We ran AM05 on Cs5 K3 S2 Se2 [Cm] (remark: doubtful) and found that its hole effective mass (harmonic mean over directions) is 2.643 m0.
We ran GGA-PBEsol on Ba2 H2 Te1 [P-3m1] (external pressure of 8 GPa) and found that its lowest optical phonon frequency at Γ (imaginary shown as negative) is 82.14 1/cm, its orientationally averaged electronic relative permittivity ε_r,∞ is 6.297 and its long-wavelength index of refraction (isotropic average) is 2.509.
When Ag5 Sr1 [F-43m] (constrained to the CaAg5 lattice) is calculated with HSE06 hybrid DFT, the average DOS within approximately ±0.2 eV of the Fermi level is 0.407 states/eV per atom.
We ran r2SCAN meta-GGA on Ga2 S1 Se2 [Cm] and found that its cell length a is 12.72 angstrom, its lattice parameter b is 3.780 angstrom, its lattice constant c is 5.533 angstrom, its crystallographic density D_x is 4.537 g cm⁻³, its mean nearest-neighbor separation is 2.348 angstrom and its conventional unit cell angle β is 115.0 °.